First-principles data

At the r²SCAN level, monoclinic NiPdF4 [P21/c, monoclinic] shows a volume per atom of 12 A^3/atom.